Calculated properties

Task: estimate the DD-PBE0 on HSE06 geometries result for Sc on Ga's site next to interstitial F in wurtzite GaN in P63mc (charge 0, spin 1/2, about Cs symmetry, nucleus: Ga with 4 N at 1.94 to 1.95 Å, 4.15 Å from the atom with the most spin, mean of 2 alike) (remark: this charge is never the stable one).
Answer: ⁶⁹Ga quadrupole coupling constant -1.17 MHz and atomic spin population (Voronoi partitioning) 0.003 electrons